Calculated properties

## α-Al2O3, tungsten substitutional on aluminum (W(Al)), μ_tot(q = -3) = 0 μB, μ_tot(q = -4) = 1 μB
r²SCAN results
remark: one charge is never the lowest (negative U); a lower electronic state was found; an unsure charge correction; a lower state was found; such energies were too low in their lab check
E_opt (vertical), electron photoionization to the conduction band from charge -4: 2.35 eV
vertical emission energy for radiative hole capture at charge state -4: 4.80 eV